First-principles data

Within DFT-r2SCAN, tetragonal Mo5Ge3(2 1 1) (I4/mcm) is found to have an E_surf of 1.92 J/m².

Within DFT-r2SCAN, β-yttrium fluoride is found to have a modulus of rigidity (G) of 56 GPa and an elastic modulus of 145 GPa.

Within strained cells' levels (r²SCAN, without spin-orbit coupling), orthorhombic Li2CdSnS4 (Pmn2_1) is found to have a conduction-band deformation potential of 1.9 eV.

Sc2HfO5 (Pnma) was studied in DFT-HSE06, where its calculated bandgap energy equals 4.40 eV.

Within Boltzmann equation in r²SCAN+rVV10, monoclinic Cu2TeSe3 (Cc) is found to have a fractional contribution of intermode tunnelling to κ_ph at T = 300 K from the phonon Boltzmann equation in r2SCAN of 17.99 %, an anisotropy factor κ_lat(max)/κ_lat(min) at T = 300 K from the BTE with the r2SCAN meta-GGA of 1.36, a lattice thermal conductivity along the least conductive direction at 300 K (BTE, r2SCAN) of 0.85 W m-1 K-1, an average phonon linewidth-to-frequency ratio at 300 K from the Boltzmann transport equation with r2SCAN of 6.72 % and an average lattice thermal conductivity at 300 K (r2SCAN+rVV10) of 0.953 W m-1 K-1.

cubic Pb3CdSe4 (Pm-3m) was studied in r²SCAN+rVV10, where its bulk modulus B_0 equals 57 GPa.

Within MPB, on r²SCAN with the gap of HSE06, LiAlTe2 (I-42d) is found to have a min. pitch of two adjacent waveguides operating at 1550 nm of 1730 nm.

BaSi4O9 (P321) (temperature: 300) was studied in DFT-HSE06, where its proportion of heat-carrying phonon scattering due to 4-phonon interactions at 300 K (Peierls-Boltzmann equation, HSE06 hybrid functional) equals 6.5 % and its phonon mean free path at which the normalized cumulative κ_L reaches 0.5 (BTE with HSE06, T = 300 K) equals 16.8 nm.

Within DFT-r2SCAN, tetragonal Li2CoIn8 (P4/mmm) is found to have a square root of the Fermi-surface average of v_F² of 7.19 10⁵ m/s, an ω_p (E ∥ a) of 5.08 eV, a ħω_p,b of 5.08 eV and a ħω_p,c of 3.67 eV.

cubic Mg3ZnS4 (P-43m) was studied in DFT-r2SCAN, where its lattice thermal conductivity κ_a at 300 K from r2SCAN BTE calculations equals 17.71 W m-1 K-1, its b-axis lattice thermal conductivity at 300 K from the Boltzmann transport equation with r2SCAN equals 17.71 W m-1 K-1, its c-axis lattice thermal conductivity at 300 K from the Boltzmann transport equation with r2SCAN equals 17.71 W m-1 K-1, its phonon mean-free-path at a normalised accumulated thermal conductivity of 0.5 at 300 K (Peierls–Boltzmann equation, r²SCAN) equals 70.6 nm, its lattice contribution to the thermal conductivity at 300 K (directional average, single isotope per element, r2SCAN + BTE) equals 18.65 W m-1 K-1 and its relative weight of four-phonon processes in the scattering of heat-conducting phonons at 300 K (r2SCAN Boltzmann transport) equals 9.1 %.

Within r²SCAN+rVV10, orthorhombic Ti3NbC4 (Cmmm) is found to have a net magnetic moment μ of 0.00 μB per atom.

tetragonal AgZn2AlSe4 (I-4) was studied in r²SCAN+rVV10, where its atomic volume equals 23.3 Å³/atom.